DFT results

Within HSE06 ΔSCF on r2SCAN+rVV10 geometries, a C atom (in a molecule with no bond to the surface; bonded to 2 C and 2 Co) of intact adsorbed dicobalt hexacarbonyl tert-butylacetylene on amorphous SiO2 with 4.1 OH per nm² (coverage 0.69 per nm²) (remark: its lab check passed, but had no case like this; one small patch, and a learned potential made the glass; the surface is metastable, as it has a lower form) is found to have a core-level C 1s binding energy (from the vacuum level of the adsorbate-free surface, calibrated to one measured line) of 289.68 eV.